According to HSE06, the N-N pair (N_O–N_O) in sinoite (disilicon dinitride oxide) (charge +1, spin 1/2, about Cs symmetry, nucleus: N with 3 Si at 1.71 to 1.74 Å, 3.66 Å from the atom with the most spin, mean of 2 alike) has a principal ¹⁴N hyperfine value (smallest in size) of 2.40 MHz, a principal ¹⁴N hyperfine value (middle in size) of 2.45 MHz, a principal ¹⁴N hyperfine value (largest in size) of 4.33 MHz and a core-polarization part of the isotropic ¹⁴N hyperfine coupling of -0.48 MHz.
According to r2SCAN+rVV10, Y_1 on W(110) (remark: this method missed its lab check on metal adatoms) has an adsorption energy from the free atom (negative if bound) of -5.517 eV.
According to DD-PBE0 on HSE06 geometries, Al on Hf's site next to interstitial Li in monoclinic HfO2 [P21/c] (charge +1, spin 1/2, about C1 symmetry, nucleus: O with 3 Hf at 2.05 to 2.12 Å, 4.93 Å from the atom with the most spin) (remark: the sign means little, as η is near 1) has a quadrupole coupling eQVzz/h of ¹⁷O of -0.65 MHz.
According to r2SCAN+rVV10, the reaction Al-O-H* + GaMe3 → Al-O-GaMe2* + CH4 (next cycle's ligand exchange; following O-H* + AlMe3 → O-AlMe2* + CH4 and then O-AlMe2* + H2O → O-AlMe(OH)* + CH4 and then O-AlMe(OH)* + H2O → O-Al(OH)2* + CH4; the grafted Al is bonded to one O and one OH of the surface) on α-cristobalite SiO2(101) with 4.9 single silanols per nm² (1.63 nm² cell) (remark: this method missed its lab check on barriers; the reference surface relaxed to a lower form; the starting fragment isn't quite the equation's) has an activation barrier (from the adsorbed state) of 0.49 eV, a transition-state energy (relative to the separated reactants) of -0.63 eV and a reverse barrier (from the adsorbed products) of 1.59 eV.
According to r2SCAN with half a core hole, an O atom (neighbours Ga at 1.92 Å (which has 4 O), Ga at 1.99 Å (4 O), Ga at 2.07 Å (5 O), Zn at 2.16 Å (4 O)) in amorphous oxide with a metal composition of In:Ga:Zn = 1:3:2 (defect-free, quenched sample 5, 1 eV broadening, energy scale calibrated to ZnO's measured peak) (remark: such values missed their lab check; a learned potential made the glass) has an onset of the O K-edge absorption (where the cross-section reaches 0.25 Mb) of 532.98 eV, a centroid of the O K-edge absorption (over 528 to 548 eV) of 538.84 eV, a peak energy of the O K-edge absorption (1st of 2 peaks) of 534.8 eV and a peak energy of the O K-edge absorption (2nd of 2 peaks) of 538.0 eV.
At the ωB97M-V/SMD//B3LYP-D4 level, the TS2 structure on the Si–O cleavage pathway of Si(OH)3-OSi(OH)3 (a molecular model of SiO2) reacting with HF in water (6 further explicit waters, etchant at 1 mol/L, associative path; at this point: H transfer) shows a Si-O Wiberg bond order (bond to the leaving group) of 0.41, an intrinsic atomic orbital charge on the central Si of 1.92 e and an intrinsic atomic orbital charge on the leaving O of -0.92 e.
According to PBEsol on HSE06 geometries, the Na-Pt pair (Na_i–Pt_Si) in silicon (charge 0, spin 1/2, about C1 symmetry, nucleus: Si with 4 Si at 2.33 to 2.36 Å, 3.96 Å from the atom with the most spin) (remark: the ground state is unsure; the isotropic part lacks core polarization) has an isotropic ²⁹Si hyperfine coupling a of -16.7 MHz and an axial ²⁹Si hyperfine coupling b (A∥ = a + 2b) of -2.77 MHz.
At the HSE06 level, Al on Zr's site next to Sc on Zr's site in monoclinic ZrO2 [P21/c] (charge -1, spin 1/2, about C1 symmetry, nucleus: Zr with 7 O at 2.05 to 2.30 Å, 4.76 Å from the atom with the most spin) (remark: this charge is never the stable one) shows a quadrupole coupling eQVzz/h of ⁹¹Zr of -28.3 MHz, a field-gradient asymmetry η of 0.50 and a net spin on the atom (in its Voronoi cell) of 0.001 electrons.
According to HSE06 ΔSCF, an In atom (bonded to 5 O at 2.06 to 2.32 Å and 1 N at 2.30 Å; bonded to the added N; 2.0 Å into the amorphous InGa3Zn2O8 from the interface) at an O vacancy with added N (charge +3; spin moment 2 μB; 0.1 Å into the amorphous HfO2 from the interface) in a stack of a-HfO2 on a-InGa3Zn2O8 (remark: atoms' shifts narrowly missed their lab check; one small model of the interface; the mean of any spin-split line; includes a wider rearrangement of the stack; atoms move off their sites) has a core-level In 3d binding-energy shift (relative to the same atom without the defect) of 0.58 eV.
According to r²SCAN, an O atom (bonded to 2 In and 1 Ga; 2.94 Å from the defect) at an O vacancy with one H 2.3 Å away (charge +1; as H on metal; the missing O was bonded to 1 In, 1 Ga and 1 Zn; the metals nearest to the vacant site are In at 2.1 Å, Zn at 2.4 Å, Ga at 3.3 Å, In at 3.5 Å and Zn at 3.7 Å) in a-InGaZnO4 (low density, 5.24 g/cc) (remark: not checked against measurements; a learned potential made the glass; includes a lasting rearrangement of the glass; without the cell's charged background, about 0.2 eV higher per unit of positive charge; with the core hole its sign may differ) has an initial-state O 1s binding-energy shift (relative to its element's mean in the defect-free film) of 0.25 eV and an initial-state O 1s binding-energy shift (relative to the same atom without the defect) of -0.09 eV.
According to r²SCAN, Ga on In's site next to a vacancy of In in bixbyite In2O3 [Ia-3] (on the In site with 6 O neighbours at a mean 2.19 Å and the In site with 6 O neighbours at a mean 2.19 Å, net spin 3 μB at charge +2 and 2 μB at charge +1) (remark: the same atoms are lower as another defect) has a mass-weighted displacement ΔQ between the charge states (+2/+1) of 4.09 amu^½ Å and a largest displacement of an atom between the charge states (+2/+1) of 0.51 Å.
At the DD-r2SCAN level, the F-P pair (F_i–P_N) in gallium(III) nitride (net spin 1 μB at charge +2 and 0 μB at charge +1, in a metastable form at charge +1) (remark: it has rearranged away from the named sites; one charge is never the lowest (negative U)) shows a transition level above valence band (+2/+1) of 1.88 eV and a transition level below conduction band (+2/+1) of 1.81 eV.
At the RPBE//rev-vdW-DF2 level, the reaction Al(dmap)I* → AlI* + dmap* on Al-terminated NiAl(100) (dmap: 1-dimethylamino-2-propoxide) (remark: the barrier may be far too high, as the path may not begin at the reactant's lowest pose; DFT didn't follow the whole path) shows an activation barrier from the adsorbed reactant of 0.69 eV.
According to LAK on r2SCAN geometries, the P-4m2 phase of InAlP2 in which cadmium substitutes for 12.5% of the indium atoms (1.4×10²¹ dopants per cm³) (ordered alloy, periodic array of neutral dopants, at the undoped r2SCAN lattice, no spin-orbit coupling) (remark: not checked against measurements) has a Fermi level below the valence band edge of 0.249 eV and a Fermi level below the conduction band edge of 2.519 eV.
At the RPBE//r2SCAN+rVV10 level, the removal of one surface atom as H2O(g) on otherwise bare anatase TiO2(001) slab carrying 5.5 adsorbed HBr per nm² (1.28 nm² cell) (remark: not checked against measurements; a rebuilt layer, which a real surface needn't reach; an upper bound; the starting surface has a lower form) shows a removal energy (at the easiest site found, with any ligands taken from the surface) of 0.14 eV.
At the LAK on r2SCAN geometries level, heavily doped Ge (Fd-3m) with Cd substituting for 1.56% of the host atoms (6.8×10²⁰ cm⁻³) (periodic array of neutral dopants, at the undoped r2SCAN lattice, no spin-orbit coupling, conduction band edge taken at L) (remark: the same calculation in HSE06 missed its lab check; the band is ill-defined at some k-points; the mass is rough, as the band is strongly mixed) shows an optical effective mass of the holes of 0.354 m_e and a unscreened plasma energy of 2.31 eV.